DFT results

With HSE06 on r²SCAN geometries, we obtain for an O atom (bonded to 3 In; 3.15 Å from the defect) at an O vacancy (charge +2; the missing O was bonded to 2 In, 1 Ga and 1 Zn; nearest metals In at 2.3 Å, In at 2.5 Å, Ga at 2.5 Å, Zn at 2.5 Å and In at 3.3 Å) in amorphous indium gallium zinc oxide with an atomic ratio of In:Ga:Zn = 1:2:1 (remark: such values missed their lab check; a learned potential made the glass) a ¹⁷O C_Q of 5.29 MHz. Calculations on the S_{O}-V_{O} complex in monoclinic hafnia (3-fold Hf-coordinated O site (mean distance 2.08 Å) and 3-fold Hf-coordinated O site (mean distance 2.08 Å), total magnetic moment 0 μB for q = +2 and 1 μB for q = +1, metastable configuration for q = +1) with HISS (remark: it has rearranged away from the named sites; this method missed its lab check) yield an ε(2+/1+) − Ev of 5.01 eV and an Ec − ε(2+/1+) of 1.57 eV. With rev-vdW-DF2, we obtain for the reaction CH2CC* → CHCC* + H* on Si/Ti-terminated Ti5Si3(0001) (remark: the program warned about an electronic state) a stretched C-H bond length in the TS geometry (bond breaking) of 1.71 Å, a magnitude of the imaginary frequency at the transition state in the rigid-slab approximation of 919 1/cm, a net QTAIM charge on the adsorbate in the transition state of -2.62 e and a ΔZPE‡ (forward) of -0.16 eV. With harmonic transition-state theory on r²SCAN+rVV10//rev-vdW-DF2, we obtain for H abstraction from Si2H6* forming SiH3SiH2* and H* on Mo(110) functionalized with 2.3 acac per nm² (1.75 nm² cell, acac: acetylacetonate) (remark: the same calculation in rev-vdW-DF2 missed its lab check on clean surfaces' barriers; it may split as it lands; the layer has a lower arrangement that the search missed; further bonds break past the saddle) a log₁₀ of the forward rate constant kf (s⁻¹) at 200 °C of 13.0, a log₁₀ of the forward rate constant kf (s⁻¹) at 300 °C of 13.1 and a log₁₀ of the forward rate constant kf (s⁻¹) at 400 °C of 13.1.